| Compound | Space group | Case | Theory | Remark | Result |
|---|---|---|---|---|---|
| GeSnO4 | P-421m | - | RPBE | - | hole mass (harmonic mean over directions) 1.495 m_e |
| cubic intermetallic TaRu3 | Pm-3m | +1% strain applied along the [110] axis | LDA (VWN) | - | density of states within about 0.2 eV of the Fermi level 1.137 states/eV per atom; mean Fermi velocity 4.742 10⁵ m/s |
| orthorhombic Al3As2Sb | C2221 | - | PBE | - | density 3.808 g/cm³; mean distance to the nearest neighbour 2.523 Å; lattice constant a 5.904 Å; lattice constant b 17.65 Å; lattice constant c 5.900 Å |
| monoclinic ordered ZnS0.75Se0.25 | Pm | - | PBEsol | - | calculated band gap 1.72 eV |
| tetragonal TaRuCN | P4/mmm | - | PET-MAD-S 1.6 (machine-learned potential) | without LO-TO splitting | highest zone-center phonon 432 cm-1 |
| W3MoS8 | Pmm2 | - | rev-vdW-DF2 | doubtful | electron effective mass 0.62 m_e |
| LiTaTeO6 | Imma | - | PBEsol | without LO-TO splitting | highest zone-center phonon 912 cm-1 |
| rhombohedral intermetallic Ti2TaWCo8 | R3m | - | EAM (force field) | - | shear modulus (Hill average) 72.57 GPa; Young's modulus (Hill average) 192.4 GPa; elastic constant C11 287.3 GPa; elastic constant C12 135.6 GPa; elastic constant C13 128.5 GPa; elastic constant C33 298.4 GPa |